{"formula": "orthorhombic La2TeS2", "sg": "Pnma, orthorhombic", "xc": "the study of doping limits (r2SCAN, against HSE06's band edges)", "p-type doping limit relative to the valence band maximum [eV]": -0.28, "n-type doping limit below the conduction band minimum [eV]": -1.28}
{"formula": "triclinic Na2Ag2GaAl3O8", "sg": "P1, triclinic", "case": "(011) face", "xc": "r2SCAN", "remark": "may be polar", "surface energy [J m⁻²]": 1.27}
{"formula": "Mg4InPTe4", "sg": "Imm2", "xc": "HSE06", "total magnetic moment per atom [Bohr magnetons per atom]": 0.00}
{"formula": "monoclinic Ag2Mg2AlV3O12", "sg": "Cc, monoclinic", "xc": "PBEsol", "V/N [Å³/atom]": 11.6}
{"formula": "Cs8Zr4Ti6Ge6O35Te", "sg": "P1", "xc": "r2SCAN", "density [g/cm3]": 4.42, "formation energy with respect to competing phases [meV per atom]": 42, "atomisation energy per atom [eV/atom]": 5.69}
{"formula": "Y2VO4(PO4)", "sg": "I-4m2", "case": "(100) surface", "xc": "r2SCAN", "surface energy [J m⁻²]": 0.67}
{"formula": "rhombohedral GaAlGeSiSe2", "sg": "R-3m, rhombohedral", "xc": "r2SCAN+rVV10", "density [g/cm3]": 4.15, "formation energy with respect to competing phases [meV per atom]": 18, "atomisation energy per atom [eV/atom]": 4.02}
{"formula": "monoclinic Ta2FeOsAl2 intermetallic", "sg": "P2_1/m, monoclinic", "case": "(20-1) face", "xc": "r2SCAN", "E_vac − EF [eV]": 4.23}
{"formula": "Zr4BN2", "sg": "Cmcm", "xc": "r2SCAN", "density [g/cm3]": 6.72, "formation energy with respect to competing phases [meV per atom]": 56, "atomisation energy per atom [eV/atom]": 6.85, "density of states at the Fermi energy [per eV per atom]": 0.31}
{"formula": "Sc5AgPb3", "sg": "P63/mcm", "xc": "r2SCAN", "V/N [Å³/atom]": 23.1}
{"formula": "orthorhombic Ge7Si3O20", "sg": "Cmmm, orthorhombic", "xc": "r2SCAN", "formation energy from the elements [eV/atom]": -2.12}
{"formula": "orthorhombic Sc2BO", "sg": "Cmcm, orthorhombic", "case": "(010) face", "xc": "r2SCAN", "surface energy [J m⁻²]": 1.24}